First-principles data

With r²SCAN+rVV10 with HSE06 band edges, we obtain for I4/mmm Bi2O2Se(101) on Fm-3m CaF2(111) a valence band lineup (Bi₂O₂Se measured from CaF₂) of 4.97 eV and a conduction band lineup (Bi₂O₂Se measured from CaF₂) of -3.58 eV.
Calculations on orthorhombic GeAsSe(001) on hexagonal ZnO(101̄0) with r²SCAN+rVV10 yield a W_sep of 0.459 J m-2, a shortest nearest-neighbour distance across the interface of 2.70 Å and an interfacial dipole of -0.612 eV.